{"compound": "Al₂Be₃C₃(0001) surface", "space_group": "R-3m, No. 166", "method": "r2SCAN", "IP [eV]": 3.56}
{"compound": "O₅RuV₂", "space_group": "P2/c, No. 13", "method": "r2SCAN+U", "energy above the lowest-energy combination of other phases [meV per atom]": 66}
{"compound": "molybdenum(V) oxide (Mo₂O₅)", "space_group": "Cccm, No. 66", "method": "r2SCAN+U", "shear modulus of elasticity [GPa]": 22, "Young's modulus of elasticity [GPa]": 55}
{"compound": "B₂Pd₃", "space_group": "C2/m, No. 12", "method": "r2SCAN", "ΔEf [eV atom⁻¹]": -0.11}